Simulation summary

We ran DFT-r2SCAN on an O atom (bonded to 3 Ga; 3.32 Å from the defect) at interstitial H (charge -1; as H on metal; nearest metals Ga at 1.5 Å, Ga at 3.3 Å, Zn at 3.3 Å, Ga at 3.3 Å and Ga at 3.4 Å) in a-GaZnO (Ga:Zn = 2:1) (remark: not checked against measurements; a learned potential made the glass; usually not the lowest form at this charge; includes a lasting rearrangement of the glass; without the cell's charged background, about 0.2 eV higher per unit of positive charge; with the core hole its sign may differ) and found that its initial-state O 1s core-level binding energy shift relative to the O average in the defect-free film is -0.28 eV and its ΔEB(O 1s, initial state) with respect to the same site in the defect-free cell is 0.41 eV.

When the band of the Si-O stretch of OH bonded to Si (mixed with the motion of the slab's own bonds; the higher in wavenumber of 2 such; one mode per cell) at the reacting site before the step Al-O-H* + HfCl4 → Al-O-HfCl3* + HCl (earlier: AlMe3 monomer binds at O-H and loses Me as CH4, then H2O replaces the grafted group's Me with OH, releasing CH4 (twice)) on OH-terminated α-cristobalite SiO2(101) with 4.9 single Si-OH groups per nm² (1.6 nm² cell) is calculated with rev-vdW-DF2 (remark: such values missed their lab check in r2SCAN+rVV10), the harmonic frequency is 957 cm-1.